Simulation summary

compound & symmetry & case & functional & remark & ΔE$_{sub}$ [eV] \\
\hline
MgRhPdZn & No. 216 & indium substitutional on magnesium, 1 out of 8 & r2SCAN meta-GGA & doubtful & 0.06 \\
Fe$_{2}$MnSnN & No. 123 & cobalt substitutional on iron, 1 out of 12 & PET-OMat-S (machine-learned potential) & - & -0.03 \\
ZrSnS$_{2}$Te$_{2}$ & No. 156 & antimony substitutional on tin (next to 6 Te), 1 out of 8 & rVV10 & - & 0.25 \\
Pd$_{2}$CuSn & No. 123 & indium substitutional on tin, 1 out of 8 & PET-OMAD-S (machine-learned potential) & - & -0.13 \\
HfTiS$_{2}$Se$_{2}$ & No. 156 & arsenic substitutional on sulfur (site 2 of 4), 1 out of 12 & r2SCAN meta-GGA & doubtful: it includes the strain energy of another functional's geometry & 2.82 \\
Sn$_{4}$SbP$_{2}$ & No. 166 & bismuth substitutional on tin (6-fold site), 1 out of 16 & rev-vdW-DF2 & doubtful: it includes the strain energy of another functional's geometry & 0.05 \\
Sr$_{2}$Pt$_{3}$AgGe$_{4}$ & No. 21 & silicon substitutional on germanium (site 3 of 3), 1 out of 12 & MACE-MPA-0 (machine-learned potential) & - & -0.20 \\
ScGaAl & No. 187 & tantalum substitutional on scandium, 1 out of 12 & PET-OMat-S (machine-learned potential) & - & 1.64 \\
Nb8CN3 & P-3m1 & Cl substituting for N (site 2 of 2), 1 in 12 & BEEF-vdW & doubtful: it includes the strain energy of another functional's geometry & 4.54 \\
monoclinic YNbO$_{4}$ & - & tin substitutional on niobium, 1 out of 4 & r2SCAN meta-GGA & - & 6.84 \\
SrRu$_{2}$SiP & No. 107 & copper substitutional on ruthenium, 1 out of 10 & DFT-LDA & doubtful: it includes the strain energy of another functional's geometry & 1.07 \\
Ca2Ga2O5 & Ima2 & P substituting for Ga (6-fold site), 1 in 8 & r2SCAN+SOC & - & 3.07 \\
CoCu7 & P2/m & Au substituting for Cu (site 4 of 5), 1 in 28 & vdW-DF-cx & doubtful: it includes the strain energy of another functional's geometry & 0.19 \\
CdZnS$_{2}$ & No. 119 & indium substitutional on zinc, 1 out of 8 & DFT-LDA & doubtful: it includes the strain energy of another functional's geometry & 1.21 \\
HfGe$_{2}$ & No. 15 & zirconium substitutional on hafnium, 1 out of 10 & r2SCAN+SOC & doubtful: it includes the strain energy of another functional's geometry & -0.46 \\
La3SnO3 & C2/m & Bi substituting for Sn, 1 in 4 & GGA-PBEsol & - & -0.66 \\
Si & No. 206 & substitutional chromium atom, 1 out of 64 & r2SCAN+rVV10 & - & 1.49 \\
AgAlTe2 & I-42d & Fe substituting for Al, 1 in 8 & r2SCAN meta-GGA & - & 1.61 \\
V$_{2}$CoPd & No. 123 & silver substitutional on palladium, 1 out of 8 & SG4 & doubtful: it includes the strain energy of another functional's geometry & 1.23 \\
Sr$_{3}$Sn$_{2}$O$_{7}$ & No. 63 & hydrogen substitutional on oxygen (site 1 of 4), 1 out of 28 & SevenNet-l3i5 (machine-learned potential) & - & 3.54 \\
Sc$_{2}$Ni$_{2}$O$_{7}$ & No. 227 & palladium substitutional on nickel, 1 out of 8 & N12 & doubtful: it includes the strain energy of another functional's geometry & 0.92 \\
MgHg$_{4}$Te$_{5}$ & No. 8 & antimony substitutional on tellurium (site 5 of 5), 1 out of 15 & vdW-DF & doubtful: it includes the strain energy of another functional's geometry & 1.18 \\
Ba$_{4}$OBr$_{6}$ & No. 186 & cesium substitutional on barium (10-fold site), 1 out of 16 & r2SCAN+rVV10 & doubtful: it includes the strain energy of another functional's geometry & 4.10 \\
SrMg$_{2}$H$_{6}$ & No. 162 & calcium substitutional on magnesium, 1 out of 6 & SevenNet-0 (machine-learned potential) & - & -0.52 \\